Calculated properties

According to r2SCAN, M'-GdTaO4(010) surface (thickness t = 10.9 Å) has a net magnetization of 1.17 μ_B/atom.

At the TM level, Tl at the Cd position in CdZn2Te3 in Cc, No. 9 (1 in every 6 substituted) (remark: doubtful: it includes the strain energy of another functional's geometry) shows a substitution energy of 1.25 eV.

At the r2SCAN level, Sr5LuO12 in P1 (middle pair) (remark: doubtful: it includes the strain energy of another functional's geometry) shows a pair association energy (negative favors association) of -0.951 eV.

At the r2SCAN level, a (110) film of Hf3MoRu2 (about 11 Å thick, with Co for the outermost Ru) shows a density of states N(E) averaged over approximately EF ± 0.2 eV of 0.904 states/eV per atom.

According to HISS, a two-dimensional (2D) nanosheet of Re2SSe2Te in P-1, No. 2 (1-layer) has a computed E_gap of 1.96 eV.

According to PBEsol, YRhZn4 in F-43m has a formation energy from the elements of -0.48 eV atom⁻¹.

According to r2SCAN, Y3Co2Sn3 in C2/m, No. 12 has a shortest interatomic distance of 2.506 Å.

According to HSE06, Sc2PdAg(110) surface in Fm-3m, No. 225 (thickness t = 7.0 Å) has a computed E_gap of 0.00 eV.